r2SCAN+rVV10 run on RhPS [P213] finished: density = 6.11 g/cm³, energy above competing phases = 17 meV/atom, cohesive energy = 5.02 eV/atom [experiment: RhPS (pyrite type): density = 6.14 g/cm³ (298 K, X-ray density)]